{"compound": "Cu-Au-Zn compound CuAuZn6", "space_group": "P-1", "method": "DFT-r2SCAN", "DOS(EF) (with SOC) [per eV per atom]": 0.23}
{"compound": "LaIrPdGe2 (lanthanum iridium palladium germanide)", "space_group": "P4/nmm", "method": "DFT-r2SCAN", "DOS(EF) (with SOC) [per eV per atom]": 0.54}
{"compound": "Ag2AlSnSe4 (silver aluminum tin selenide)", "space_group": "I-4", "method": "r2SCAN+rVV10", "DOS(EF) (with SOC) [per eV per atom]": 0.33}
{"compound": "Sr-Mg-Pt compound SrMg3Pt2", "space_group": "C2/m", "method": "DFT-r2SCAN", "DOS(EF) (with SOC) [per eV per atom]": 0.38}
{"compound": "Pd2HfSb (palladium hafnium antimonide)", "space_group": "P63/mmc", "method": "DFT-r2SCAN", "DOS(EF) (with SOC) [per eV per atom]": 0.55}
{"compound": "La-Sn-Bi compound La2SnBi6", "space_group": "C2/m", "method": "r2SCAN+rVV10", "DOS(EF) (with SOC) [per eV per atom]": 0.45}
{"compound": "Sc-Cu-Au compound ScCu2Au", "space_group": "Pmmn", "method": "DFT-r2SCAN", "DOS(EF) (with SOC) [per eV per atom]": 0.42}
{"compound": "HfZr2As3", "space_group": "Immm", "method": "DFT-r2SCAN", "DOS(EF) (with SOC) [per eV per atom]": 0.46}